{"formula": "C5H13Cl3N2Zn", "sg": "P2_1, no. 4", "xc": "HSE06+D3", "conduction-band effective mass [m0]": 1.07}
{"formula": "C4H16B5NO11", "sg": "P1, no. 1", "case": "biaxial ε∥ = +1.5%, (001) plane", "xc": "HSE06+D3", "distance from boron to the furthest atom in its first coordination sphere [angstrom]": 1.481}
{"formula": "C2N2Se3", "sg": "Pnma", "case": "at 3 GPa", "xc": "HLE17", "calculated energy gap [eV]": 2.0}
{"formula": "TiRuAl3", "sg": "P3m1, no. 156", "xc": "SevenNet-l3i5 (machine-learned potential)", "Voigt–Reuss–Hill shear modulus [GPa]": 33.74, "polycrystalline Young's modulus (Hill) [GPa]": 92.93, "c11 [GPa]": 163.3, "c12 [GPa]": 109.5, "c13 [GPa]": 92.62, "c33 [GPa]": 223.2}
{"formula": "ScCuAlSn", "sg": "Pmmm, no. 47", "xc": "GGA-PBEsol", "formation energy [eV atom⁻¹]": -0.4}
{"formula": "TaNbCo2Al4", "sg": "P-4m2, no. 115", "xc": "OFR2", "formation energy [eV atom⁻¹]": -0.2}
{"formula": "AgCuHgGeTe4", "sg": "I-4, no. 82", "xc": "r²SCAN", "lattice parameter a [angstrom]": 6.323, "unit-cell edge length c [angstrom]": 12.16, "ρ_calc [g/cm^3]": 6.525, "average nearest-neighbor distance [angstrom]": 2.634, "minimum first-shell coordination distance d_min of Cu [angstrom]": 2.560, "distance from copper to the furthest atom in its first coordination sphere [angstrom]": 2.560}
{"formula": "TiPo", "sg": "P6_3/mmc, no. 194", "xc": "GGA-PBEsol", "lowest optical phonon frequency at Γ (imaginary shown as negative) [cm⁻¹]": 75.83}
{"formula": "Ta4Fe5Ge", "sg": "P4/mmm", "xc": "r²SCAN", "formation energy [eV atom⁻¹]": 0.0}
{"formula": "ordered Ba0.75Sr0.25Mg", "sg": "P4/mmm, no. 123", "xc": "HSE12s", "average DOS within approximately ±0.2 eV of the Fermi level [states/eV per atom]": 0.731}
{"formula": "CdTeSe2", "sg": "C2/m, no. 12", "xc": "DFT-LDA", "formation energy [eV atom⁻¹]": -0.2}
{"formula": "Cd2LuSbO6", "sg": "C2/m", "case": "on the lattice of Ca2LuSbO6", "xc": "AM05", "remark": "doubtful", "hole conductivity effective mass (directional harmonic mean) [m0]": 2.249}
{"formula": "MoAgPt", "sg": "Cmmm, no. 65", "xc": "r²SCAN", "bulk modulus B0 [GPa]": 195}
{"formula": "Sm2MnIr2", "sg": "C2/m, no. 12", "xc": "GGA-PBEsol", "formation energy [eV atom⁻¹]": -0.4}
{"formula": "BaPtSi3", "sg": "I4mm", "case": "-1.5% biaxial strain in the (001) plane", "xc": "rMS-RPBEl", "V/N [Å3/atom]": 19}
{"formula": "cubic magnesium germanide", "case": "uniaxial strain ∥ [001]: +2%", "xc": "SevenNet-0 (machine-learned potential)", "energy difference ΔE with respect to the unstrained lattice [meV per atom]": 1.520, "σ_uniaxial (tensile > 0) [GPa]": 1.112}